[HISS] Mg2Al3B10 (P6/mmm): electronic DOS in a window of about ±0.4 eV centered on the Fermi energy = 0.071 states/eV per atom, polycrystalline shear modulus in the Voigt-Reuss-Hill approximation = 134.8 GPa, E_Hill = 327.5 GPa, c11 = 619.0 GPa, c12 = 90.35 GPa, c13 = -25.40 GPa
[DFT-PBEsol] PtPdSi (Pm): electronic DOS in a window of about ±0.4 eV centered on the Fermi energy = 0.218 states/eV per atom
[HSE12s] AgBF5 (P4/n), F-site O (2-fold site), 2.5% O: electronic DOS in a window of about ±0.4 eV centered on the Fermi energy = 0.167 states/eV per atom
[hybrid DFT (HSE06)] Ru2PtAl3 (Cmmm), neutral vacancy on the Al sublattice (14-fold site), 24-atom cell: electronic DOS in a window of about ±0.4 eV centered on the Fermi energy = 0.376 states/eV per atom
[r2SCAN+D3(BJ)] AuSb2F12 (P-1), neutral F vacancy (site 4 of 6), 30-atom cell (remark: doubtful: the average over energy may be far from the value at the Fermi level itself, and can even change the other way): electronic DOS in a window of about ±0.4 eV centered on the Fermi energy = 0.200 states/eV per atom
[v2-sregTM] Y8P4Se3 (C2/m), neutral vacancy on the P sublattice (site 2 of 3), 30-atom cell: electronic DOS in a window of about ±0.4 eV centered on the Fermi energy = 0.433 states/eV per atom
[hybrid DFT (HSE06)] Sr3Pd7In2 (C2/m): electronic DOS in a window of about ±0.4 eV centered on the Fermi energy = 0.350 states/eV per atom
[hybrid DFT (HSE06)] (100)-oriented SrRh2As2 surface (P2_1/c), 8.4 Å film: electronic DOS in a window of about ±0.4 eV centered on the Fermi energy = 0.237 states/eV per atom
[DFT (r2SCAN)] Ca2CoC (I-42d): electronic DOS in a window of about ±0.4 eV centered on the Fermi energy = 0.584 states/eV per atom
[hybrid DFT (HSE06)] TaNb2MoCo12 (I4mm), neutral Mo-on-Nb antisite (site 1 of 2), 32-atom cell: electronic DOS in a window of about ±0.4 eV centered on the Fermi energy = 0.517 states/eV per atom
[DFT (LDA)] Y3Sb2S (P-3m1), Sb-site Pb, 1 in 8: electronic DOS in a window of about ±0.4 eV centered on the Fermi energy = 0.301 states/eV per atom
[r2SCAN+SOC] La3CoBi (R-3m), Bi-site Si, 1 in 7: electronic DOS in a window of about ±0.4 eV centered on the Fermi energy = 0.841 states/eV per atom
[DFT (LDA)] CaMgCu2P2 (P-3m1), neutral P self-interstitial, 24-atom cell: electronic DOS in a window of about ±0.4 eV centered on the Fermi energy = 0.252 states/eV per atom
[DFT-PBEsol] Nb2WSi4Ge2 (C2): electronic DOS in a window of about ±0.4 eV centered on the Fermi energy = 0.325 states/eV per atom, polycrystalline shear modulus in the Voigt-Reuss-Hill approximation = 144.1 GPa, E_Hill = 345.1 GPa, frequency of the highest optical mode at Γ in the computed cell = 413.4 cm-1, mixing energy relative to Nb2WSi6 and Nb2WGe6 in the C222 structure = 17.36 meV atom⁻¹, VRH Poisson's ratio = 0.198
[DFT (LDA)] TiCo2NiSi2 (Pmn21): electronic DOS in a window of about ±0.4 eV centered on the Fermi energy = 0.783 states/eV per atom
[HSE12s] Ca2Pd3AuGa4 (C222), Ga-site Zn (site 2 of 3), 1 in 12: electronic DOS in a window of about ±0.4 eV centered on the Fermi energy = 0.404 states/eV per atom
[r2SCAN+D3(BJ)-ATM] TaNb2WS8 (Imm2), neutral vacancy on the S sublattice (site 3 of 4), 24-atom cell: electronic DOS in a window of about ±0.4 eV centered on the Fermi energy = 0.391 states/eV per atom
[rev-vdW-DF2] Y3RuAl3Sn2 (P31m), neutral vacancy on the Sn sublattice, 27-atom cell: electronic DOS in a window of about ±0.4 eV centered on the Fermi energy = 0.442 states/eV per atom
[BEEF-vdW] famatinite-type Cu3AsSe4: electronic DOS in a window of about ±0.4 eV centered on the Fermi energy = 0.388 states/eV per atom
[DFT (LDA)] Zr10AlSnSb4 (I422), Sb-site Cd, 25% Cd: electronic DOS in a window of about ±0.4 eV centered on the Fermi energy = 0.894 states/eV per atom
[TM] Co2CuAl2 (I4/mmm), neutral vacancy on the Cu sublattice, 25-atom cell: electronic DOS in a window of about ±0.4 eV centered on the Fermi energy = 0.685 states/eV per atom, spin polarisation of the electronic states near the Fermi level = -48.46 %, total spin magnetic moment of the cell = 12.35 Bohr magnetons, highest spin magnetic moment among all atomic sites = 1.335 Bohr magnetons
[DFT (r2SCAN)] CaNiAsN (P4/nmm): electronic DOS in a window of about ±0.4 eV centered on the Fermi energy = 0.364 states/eV per atom
[DFT (r2SCAN)] Nb2V3Al (R-3m): electronic DOS in a window of about ±0.4 eV centered on the Fermi energy = 1.054 states/eV per atom
[hybrid DFT (HSE06)] TiW (R3), W-site Ta (12-fold site), 1 in 16: electronic DOS in a window of about ±0.4 eV centered on the Fermi energy = 0.611 states/eV per atom
[DFT-PBEsol] SrIrSi (P213), As substituting for Si, 1 in 8: electronic DOS in a window of about ±0.4 eV centered on the Fermi energy = 0.562 states/eV per atom
[DFT (LDA)] ordered Sn0.375Ge0.5625Si0.0625 (Cm): electronic DOS in a window of about ±0.4 eV centered on the Fermi energy = 0.125 states/eV per atom
[DFT (LDA)] Y2Pt4CuGe3 (P-4m2), neutral Pt self-interstitial, 30-atom cell: electronic DOS in a window of about ±0.4 eV centered on the Fermi energy = 0.429 states/eV per atom
[hybrid DFT (HSE06)] Ti3AlC (R-3m), Ti-site Cd, 1 in 21: electronic DOS in a window of about ±0.4 eV centered on the Fermi energy = 0.445 states/eV per atom
[SOGGA] La4Fe3CoSn4N4 (I-42m): electronic DOS in a window of about ±0.4 eV centered on the Fermi energy = 0.577 states/eV per atom, spin polarisation of the electronic states near the Fermi level = -36.38 %, highest spin magnetic moment among all atomic sites = 2.171 Bohr magnetons
[DFT-PBEsol] CaYNi2As2 (P6_3/mmc), Ni-site Mn, 1 in 12: electronic DOS in a window of about ±0.4 eV centered on the Fermi energy = 0.541 states/eV per atom, spin polarisation of the electronic states near the Fermi level = -4.02 %, total spin magnetic moment of the cell = 3.942 Bohr magnetons, highest spin magnetic moment among all atomic sites = 3.110 Bohr magnetons
[DFT-PBEsol] ScCu6Si2 (P4/mmm), neutral Si on the Cu site (12-fold site), 36-atom cell: electronic DOS in a window of about ±0.4 eV centered on the Fermi energy = 0.328 states/eV per atom
[DFT (r2SCAN)] La3IrIn3Sn2 (P31m): electronic DOS in a window of about ±0.4 eV centered on the Fermi energy = 0.366 states/eV per atom